| Compound | System | Theory | Remark | Highest Γ-point phonon frequency [cm^-1] |
|---|---|---|---|---|
| monoclinic CaGe₂O₅ | -2% strain applied along the [010] axis | GGA-PBEsol | without LO-TO splitting | 850 |